Computed values

r²SCAN+rVV10 run on thallium indium chloride TlInCl2 in P4mm, (001)-oriented surface finished: surface formation energy = 0.3 J m-2
r²SCAN+rVV10 run on thallium titanium oxide Tl4TiO4 in I-4, (312)-oriented surface (remark: perhaps lowered by a distortion) finished: surface formation energy = 0.4 J m-2
r2SCAN meta-GGA run on LiNiSn intermetallic in Pmmn, (011)-oriented surface, spin polarization neglected finished: surface formation energy = 0.7 J m-2
r2SCAN meta-GGA run on lanthanum palladium silicide La2Pd5Si2 in P4/mmm, (102)-oriented surface finished: surface formation energy = 1.3 J m-2
r²SCAN+rVV10 run on B2AsP (110) surface in I-42d finished: surface formation energy = 2.0 J m-2
r2SCAN meta-GGA run on BeB4ON4 (11-20) surface in R3m finished: surface formation energy = 2.3 J m-2
r2SCAN meta-GGA run on ZrZnPb intermetallic in P63/mmc, (10-11)-oriented surface finished: surface formation energy = 0.5 J m-2
r²SCAN+U run on Ca2VWO6 in P21/c, (011) surface finished: surface formation energy = 1.5 J m-2
r2SCAN meta-GGA run on rubidium magnesium hydride Rb2MgH4 in Pnma, (013)-oriented surface finished: surface formation energy = 0.2 J m-2
r2SCAN meta-GGA run on V2Re intermetallic in P-3m1, (11-21)-oriented surface finished: surface formation energy = 3.6 J m-2
DFT (PBEsol) run on CaYNi2Ga2 intermetallic in P4mm, (001)-oriented surface, spin polarization neglected finished: surface formation energy = 0.6 J m-2
r²SCAN+rVV10 run on SrAg3Au2 intermetallic in P4/nmm, (001)-oriented surface finished: surface formation energy = 0.5 J m-2
r2SCAN meta-GGA run on zirconium iridium arsenide ZrIrAs in P63mc, (10-13)-oriented surface finished: surface formation energy = 1.8 J m-2
r2SCAN meta-GGA run on titanium iron copper antimonide TiFeCuSb in F-43m, (210)-oriented surface finished: surface formation energy = 1.0 J m-2
r²SCAN+rVV10 run on gallium aluminum nitride GaAlN2 in P3m1, (11-20)-oriented surface finished: surface formation energy = 2.4 J m-2
r2SCAN meta-GGA run on CoAl3O6 in R-3, (10-14) surface, no spin finished: surface formation energy = 1.9 J m-2
r2SCAN meta-GGA run on Cs2Cu6S5 in I4/mmm, (103) surface finished: surface formation energy = 0.3 J m-2
r2SCAN meta-GGA run on lithium gallium nitride Li6Ga5N7 in R3m, (01-12)-oriented surface (remark: may be polar) finished: surface formation energy = 1.4 J m-2
r2SCAN meta-GGA run on PbO in Imma, (112) surface (remark: perhaps lowered by a distortion) finished: surface formation energy = 0.2 J m-2
r2SCAN meta-GGA run on Sn3As2O (211) surface in Cm finished: surface formation energy = 0.3 J m-2
r2SCAN meta-GGA run on NaLaSb2O7 (100) surface in Imma finished: surface formation energy = 1.5 J m-2
r2SCAN meta-GGA run on yttrium rhodium arsenide Y2RhAs2 in P63/mmc, (10-13)-oriented surface finished: surface formation energy = 1.1 J m-2
r²SCAN+rVV10 run on RhPdAuIn2 intermetallic in Cmmm, (110)-oriented surface finished: surface formation energy = 1.5 J m-2
r2SCAN meta-GGA run on Cs2KB6O10Br in Cm, (111) surface (remark: may be polar) finished: surface formation energy = 0.7 J m-2